Cu5ScO4 (Immm, No. 71) was studied in DFT (r2SCAN), where its theoretical energy band gap equals 0.36 eV.
Within r²SCANh, Ba3SrV2W2O12 (R-3) is found to have a theoretical energy band gap of 1.17 eV.
Rb2HfIrO6 (Fm-3m) was studied in DFT (r2SCAN), where its theoretical energy band gap equals 0.00 eV.
BaMn3RuF11 (P63, No. 173) was studied in hybrid DFT (HSE06), where its theoretical energy band gap equals 2.67 eV.
Within DFT (r2SCAN), Li3Mn2Ga2Te7 (C2, No. 5) is found to have a theoretical energy band gap of 0.00 eV.
NaReO3 (P4/mbm, No. 127) was studied in hybrid DFT (HSE06), where its theoretical energy band gap equals 0.00 eV.
Within hybrid DFT (HSE06), Na2IrSiO6 (P21/c, No. 14) is found to have a theoretical energy band gap of 1.47 eV.
Within r²SCAN+rVV10, BiGaZrO5 (I4/mmm) is found to have a theoretical energy band gap of 2.91 eV.
Within hybrid DFT (HSE06), ZnInGaS4 (P21/m) is found to have a theoretical energy band gap of 2.94 eV.
In3As4Br9 (R3m, No. 160) (start: HSE06) was studied in GW (G0W0 from HSE06), where its theoretical energy band gap equals 2.55 eV.
Co2Sc2Se5 (I4/mmm, No. 139) was studied in r²SCAN+rVV10, where its theoretical energy band gap equals 0.00 eV.
Within DD-r²SCANH with spin-orbit coupling, Na3AgPd2Te4 (Pmn21, No. 31) is found to have a theoretical energy band gap of 1.01 eV.
Cs4MnFe3O8 (P21/m, No. 11) was studied in hybrid DFT (HSE06), where its theoretical energy band gap equals 1.33 eV.
LaTaTcO6 (C2/m) was studied in DFT (r2SCAN), where its theoretical energy band gap equals 1.60 eV.
Within DFT (r2SCAN), Mn2GaPo (P4/nmm, No. 129) is found to have a theoretical energy band gap of 0.00 eV.
Sc2ZrO4F2 (Pbca, No. 61) was studied in hybrid DFT (HSE06), where its theoretical energy band gap equals 5.22 eV.